Simulation summary

Formula; Symmetry; Case; Theory; Remark; Result; experiment
InGa2P2As; Imm2; +2.4% uniaxial strain along [100]; GW (G₀W₀@PBE); -; calculated smallest direct gap 1.468 eV; -
ordered Ge0.5Si0.5O2; Cc, no. 9; -; revPBE; -; volume 16 Å³ per atom; -
Zr4Al2CN; P-31m, no. 162; -; PET-OMat-S (machine-learned potential); -; bulk modulus 124 GPa; -
V13Cu3; P4/mmm; -; LDA; doubtful: it includes the strain energy of another functional's geometry; formation energy 0.1 eV per atom; -
ordered Cd0.8Hg0.2S; P3m1, no. 156; -0.8% [0001] uniaxial strain; Stillinger-Weber (force field); -; "energy relative to the unstrained cell 0.521 meV/atom; uniaxial stress, positive in tension -0.839 GPa"; -
tetragonal lead titanate; -; +3% [110] uniaxial strain; RPBE; -; calculated smallest direct gap 2.811 eV; -
NbZrTiO6; P3m1, no. 156; -; SevenNet-0 (machine-learned potential); without LO-TO splitting; highest zone-center phonon 466 cm⁻¹; -
B1 lithium bromide; -; external pressure of 10 GPa; RPBE; -; calculated smallest direct gap 6.131 eV; LiBr (rock salt, Fm-3m) at ambient pressure: band gap = 7.6 eV (mostly low-temperature values)
ZrSnS2Se2; Cm, no. 8; +2.4% (100) biaxial strain; LDA; -; "density of states within about 0.2 eV of the Fermi level 0.225 states/eV per atom; energy relative to the unstrained cell 9.465 meV/atom; mean in-plane stress, positive in tension 2.625 GPa"; -
NbWTe4; P-6m2, no. 187; -; LDA; doubtful: it includes the strain energy of another functional's geometry; formation energy -0.3 eV per atom; -
ordered In0.75Ga0.25P0.75Sb0.25; Pmm2, no. 25; -; PBEsol; -; "lattice constant a 4.176 Å; lattice constant b 8.410 Å; lattice constant c 5.905 Å; density 5.036 g/cm³; mean distance to the nearest neighbour 2.503 Å"; -
K2TaBiO6; Fm-3m, no. 225; -; r2SCAN; -; bulk modulus 161 GPa; -